Simulation summary

Crystal	Space group	experiment	Functional	G-modulus [GPa]	Young's modulus E [GPa]	Poisson's ratio (μ)	Crystallographic density Dx [g/cm3]	Hydrostatic bulk modulus [GPa]	Universal elastic anisotropy index
NbRhSn	F-43m	density = 9.06 g/cm³ (AgAsMg type, powder, X-ray density)	r2SCAN meta-GGA	70.8	186	0.32	8.91	170	0.01
Ni3Sn-type ZrNi3	-	density = 8.3 g/cm³	r2SCAN meta-GGA	77.8	205	0.32	8.65	188	0.16
Ca3In3Ga intermetallic	C2/m, no. 12	-	r2SCAN meta-GGA	21.5	54.8	0.27	4.53	40.4	1.7
Ba2InAsO	P21/m	-	r²SCAN+rVV10	21.7	56.1	0.29	5.57	44.4	0.61
Sn(NH2)2F2	C2/m, no. 12	-	r²SCAN+rVV10	17.8	47.2	0.32	3.79	36.7	10
BaRu2O8	C2/m	-	r2SCAN meta-GGA	11.4	30.6	0.34	4.31	28.8	2.7
indium tin telluride InSnTe3	P-31m, no. 162	-	r²SCAN+rVV10	11.2	29.4	0.31	5.94	21.7	4.3
NaGdTiO4	P4/nmm	-	r2SCAN meta-GGA	56.8	148	0.30	5.53	125	0.55
MgRh2Zn2	P4/mbm	-	r2SCAN meta-GGA	57.0	151	0.33	8.25	145	0.52
strontium silver arsenide SrAg2As2	I4/mmm, no. 139	-	r2SCAN meta-GGA	15.6	43.3	0.39	6.77	66.2	2.1
fluorite-type UN2	-	density = 11.73 g/cm³ (cubic, theoretical density)	r2SCAN meta-GGA	102	272	0.33	12.1	270	1.6
MgMnAu2 intermetallic	Fm-3m, no. 225	-	r2SCAN meta-GGA	33.8	91.6	0.36	11.6	106	4.0
YMg2Pd4In intermetallic	R-3m, no. 166	-	r2SCAN meta-GGA	28.9	79.6	0.38	7.95	107	1.9
RbYbO2	R-3m	density = 7.4 g/cm³	r2SCAN meta-GGA	54.3	136	0.25	7.35	90.4	0.74
CaUO2(SeO3)2	P-1, no. 2	-	r2SCAN meta-GGA	22.1	55.7	0.26	5.08	34.9	2.5
yttrium iron gallium germanide Y4FeGa6Ge6	Im-3m, no. 229	-	r2SCAN meta-GGA	37.8	98.1	0.30	6.62	81.2	0.16
zirconium nickel gallium antimonide Zr2Ni2GaSb	I-42d, no. 122	-	r2SCAN meta-GGA	81.4	204	0.25	7.55	136	0.03
β-Li2SO4	P21/c	density = 2.22 g/cm³ (298 K); Li2SO4 (fcc, Fm-3m): bulk modulus = 19.7 GPa (single crystal, 920 K, from elastic constants, Brillouin scattering)	r2SCAN meta-GGA	18.5	48.1	0.30	2.24	39.6	0.25
Au2ZnBi intermetallic	P2_1/m, no. 11	-	r2SCAN meta-GGA	21.4	59.5	0.39	13.6	87.6	0.98
gadolinium tantalum oxide Gd3TaO7	P-1, no. 2	-	r2SCAN meta-GGA	83.4	214	0.28	8.39	161	0.19
C24H20Cd2Cl2N12O2	P-1, no. 2	-	r²SCAN+rVV10	6.2	15.7	0.27	1.91	9.6	2.4
GdCrTeO6	P-31c, no. 163	-	r²SCAN+U	74.6	193	0.30	6.35	154	0.52
bismuth titanium niobium oxide BiTiNbO6	P-31c, no. 163	-	r2SCAN meta-GGA	70.4	183	0.30	6.36	145	0.71
titanium tin antimonide Ti6SnSb	Pm-3, no. 200	-	r2SCAN meta-GGA	60.9	155	0.27	6.06	114	0.15